Calculated properties

Crystal, Symmetry, Case, Functional, Result
Sc4ZnN3, "P63/mmc, no. 194", "C_N (site 2 of 2), doped with 5.56% carbon", HSEsol, N(E) within ~0.4 eV of EF 0.294 states/eV per atom
TiCu8, "I4/mmm, no. 139", "Pt_Cu (next to 10 Cu and 2 Ti), on 1 of 24 sublattice sites", r²SCAN, N(E) within ~0.4 eV of EF 0.585 states/eV per atom
NbZn2Ga, "P4/mmm, no. 123", "neutral Ga_Nb, supercell of 32 atoms", HSE06, N(E) within ~0.4 eV of EF 0.181 states/eV per atom
HfPtGe, "P31m, no. 157", -, HSE12s, N(E) within ~0.4 eV of EF 0.282 states/eV per atom
L12 CrPt3, Pm-3m, "Re substituting for Cr, 1 in 8", r2SCAN+rVV10, N(E) within ~0.4 eV of EF 0.986 states/eV per atom; spin polarization ratio near the Fermi energy 49.52 %; net spin magnetization integrated over the cell 22.78 μB; largest on-site spin moment 3.293 μB
BaLaPd2Ga2, P-3m1, -, HSE06, N(E) within ~0.4 eV of EF 0.665 states/eV per atom
Ba2Ir2BGe2, "C2/m, no. 12", -, HSE06, N(E) within ~0.4 eV of EF 0.285 states/eV per atom
Fe2CoSi, "I4/mmm, no. 139", -, PBEsol, N(E) within ~0.4 eV of EF 1.175 states/eV per atom; spin polarization ratio near the Fermi energy -42.46 %; VRH shear modulus G 68.55 GPa; isotropic Young's modulus in the Voigt–Reuss–Hill (VRH) scheme 188.4 GPa; largest on-site spin moment 1.724 μB; Fe3Si–Co3Si mixing energy (Fm-3m endmembers as reference) 68.58 meV per atom
Pd3Cu13, "Amm2, no. 38", -, HSE12, N(E) within ~0.4 eV of EF 0.194 states/eV per atom
Zr2ZnN, "P63/mmc, no. 194", -, rMS-RPBEl, N(E) within ~0.4 eV of EF 0.510 states/eV per atom
TiSn3NbS10, P3m1, "neutral S-on-Sn antisite (site 1 of 3), 45-atom cell", r²SCAN, N(E) within ~0.4 eV of EF 0.218 states/eV per atom
Sc2AsS, "R-3m, no. 166", -, PBEsol, N(E) within ~0.4 eV of EF 0.385 states/eV per atom